DFT results

[HSE06] (110) orthorhombic Zr3PtN surface (Cmcm, no. 63), 12.8-Å-thick slab: mean density of states in a window of roughly ±0.2 eV centred on EF = 0.493 states/eV per atom
[r2SCAN] rhombohedral Sn2Se3 (tin sesquiselenide) (R-3m, no. 166), 2D sheet, 3 monolayers: mean density of states in a window of roughly ±0.2 eV centred on EF = 0.352 states/eV per atom
[LDA] trigonal SrGa2Si2 (P-3m1, no. 164): mean density of states in a window of roughly ±0.2 eV centred on EF = 0.208 states/eV per atom
[r2SCAN] (101) tetragonal Au2SiTe4 surface (I-42m, no. 121), 10.4-Å-thick slab: mean density of states in a window of roughly ±0.2 eV centred on EF = 0.635 states/eV per atom
[r2SCAN] Co2Ni3 (R-3m): mean density of states in a window of roughly ±0.2 eV centred on EF = 0.977 states/eV per atom, degree of spin polarisation around EF = -72.08 %, maximum site-projected spin moment = 1.941 Bohr magnetons
[r2SCAN] tetragonal TiTa (P4/nmm, no. 129): mean density of states in a window of roughly ±0.2 eV centred on EF = 1.735 states/eV per atom, ⟨vF⟩ = 3.408 10⁵ m/s
[LDA] Sc2Zr2Ag (I4/mmm), (110) surface, 4.5 Å film (remark: doubtful): mean density of states in a window of roughly ±0.2 eV centred on EF = 1.461 states/eV per atom
[vdW-DF3-opt2] Y6In5Ga (Cmmm), (100) surface, 7.8 Å film: mean density of states in a window of roughly ±0.2 eV centred on EF = 1.190 states/eV per atom
[vdW-DF] tetragonal LaVNiP2 (I-4m2, no. 119): mean density of states in a window of roughly ±0.2 eV centred on EF = 0.593 states/eV per atom, degree of spin polarisation around EF = 16.01 %, maximum site-projected spin moment = 1.284 Bohr magnetons
[r2SCAN] (111) cubic Sc6Sn2O surface (Fm-3m, no. 225), 5.1-Å-thick slab: mean density of states in a window of roughly ±0.2 eV centred on EF = 1.112 states/eV per atom
[PBEsol] MnCo3Al4 (P4/mmm): mean density of states in a window of roughly ±0.2 eV centred on EF = 0.479 states/eV per atom, degree of spin polarisation around EF = -18.18 %, modulus of rigidity (Hill average) = 112.8 GPa, E_VRH = 279.6 GPa, elastic tensor component C11 = 303.1 GPa, elastic tensor component C12 = 119.3 GPa
[PBEsol] NbGe, (001)-oriented film, ca. 10 Å thick, outermost niobium exchanged for manganese: mean density of states in a window of roughly ±0.2 eV centred on EF = 0.659 states/eV per atom, degree of spin polarisation around EF = 4.94 %, maximum site-projected spin moment = 3.258 Bohr magnetons
[HISS] As3Se4 (R-3m): mean density of states in a window of roughly ±0.2 eV centred on EF = 0.374 states/eV per atom
[r2SCAN] (001) orthorhombic YNiIn2 surface (Cmcm, no. 63), 7.3-Å-thick slab: mean density of states in a window of roughly ±0.2 eV centred on EF = 0.807 states/eV per atom
[HSE06] CaNi2Cu4 (I4/mmm), (101) surface, 11.3 Å film: mean density of states in a window of roughly ±0.2 eV centred on EF = 0.272 states/eV per atom
[LDA] (100) monoclinic V5Mo2 surface (C2/m, no. 12), 4.5-Å-thick slab: mean density of states in a window of roughly ±0.2 eV centred on EF = 1.357 states/eV per atom
[MS0] orthorhombic TaMoS3Se (Pmc21, no. 26), 2D sheet, thickness 1 layer: mean density of states in a window of roughly ±0.2 eV centred on EF = 0.376 states/eV per atom
[PBEsol+D3(BJ)] orthorhombic Sr2Ga3 (Fdd2, no. 43): mean density of states in a window of roughly ±0.2 eV centred on EF = 0.582 states/eV per atom
[vdW-DF2] tetragonal ordered Zr0.75Ti0.25N (I4/mmm, no. 139): mean density of states in a window of roughly ±0.2 eV centred on EF = 0.402 states/eV per atom
[PBEsol] Ca6AgGa5 (Cmmm), (010) surface, 7.7 Å film (remark: doubtful): mean density of states in a window of roughly ±0.2 eV centred on EF = 0.787 states/eV per atom
[LDA] (100) tetragonal V2Pd surface (P4/nmm, no. 129), 5.9-Å-thick slab: mean density of states in a window of roughly ±0.2 eV centred on EF = 1.286 states/eV per atom, degree of spin polarisation around EF = 27.21 %, maximum site-projected spin moment = 1.997 Bohr magnetons
[HSEsol] tetragonal Hf2MoRu (P4/mmm, no. 123): mean density of states in a window of roughly ±0.2 eV centred on EF = 0.700 states/eV per atom, ⟨vF⟩ = 5.984 10⁵ m/s
[LDA] Pd3Cu (P63/mmc), (0001) surface, 4.4 Å film (remark: doubtful): mean density of states in a window of roughly ±0.2 eV centred on EF = 1.448 states/eV per atom
[PBEsol] orthorhombic ScZr2Bi (Cmcm, no. 63): mean density of states in a window of roughly ±0.2 eV centred on EF = 0.927 states/eV per atom
[TM] (10-11) rhombohedral Sn4Bi2P surface (R-3m, no. 166), 7.4-Å-thick slab (remark: doubtful): mean density of states in a window of roughly ±0.2 eV centred on EF = 0.447 states/eV per atom
[HSE06] cubic Hf3Si (Pm-3m, no. 221): mean density of states in a window of roughly ±0.2 eV centred on EF = 0.561 states/eV per atom, ⟨vF⟩ = 4.889 10⁵ m/s
[OFR2] RuNi5Al6 (Cmmm), (010) surface, 18.4 Å film: mean density of states in a window of roughly ±0.2 eV centred on EF = 0.484 states/eV per atom
[optPBE-vdW] (001) beta-LiSn surface, 17.1-Å-thick slab: mean density of states in a window of roughly ±0.2 eV centred on EF = 0.416 states/eV per atom
[r²SCAN+SOC] (100) orthorhombic Ag5Cu4 surface (Fmm2, no. 42), 7.8-Å-thick slab (remark: doubtful): mean density of states in a window of roughly ±0.2 eV centred on EF = 0.329 states/eV per atom
[HISS] Fe4Pd4Ni5, (100)-oriented film, approximately 9 Å thick, indexed in the ordered unit cell, with Co on the outermost Fe sites (remark: doubtful: the cells may be in different spin or electronic states, so their differences needn't come from the stated change): mean density of states in a window of roughly ±0.2 eV centred on EF = 0.155 states/eV per atom, degree of spin polarisation around EF = -12.39 %
[PBEsol] orthorhombic V2Ni3 (Cmcm, no. 63): mean density of states in a window of roughly ±0.2 eV centred on EF = 1.097 states/eV per atom, degree of spin polarisation around EF = -5.88 %, maximum site-projected spin moment = 0.442 Bohr magnetons
[HSEsol] orthorhombic Zr2MoGe6 (C222, no. 21): mean density of states in a window of roughly ±0.2 eV centred on EF = 0.222 states/eV per atom